When a Zn atom (bonded to 5 O; 3.49 Å from the defect) at interstitial H (charge -1; as a hydroxyl; nearest metals Ga at 2.4 Å, In at 2.5 Å, Zn at 2.5 Å, In at 2.8 Å and In at 2.8 Å) in non-crystalline InGaZnO$_4$ formed by cooling at 270 kelvin per picosecond is calculated with r²SCAN (remark: such values missed their lab check; a learned potential made the glass; metals trap two of the electrons, and in HSE06 such forms are almost never as stable as charge +1; includes a lasting rearrangement of the glass; the sign means little, as η is near 1), the quadrupole coupling C_Q of ⁶⁷Zn is 12.5 MHz and the field-gradient asymmetry η is 0.93.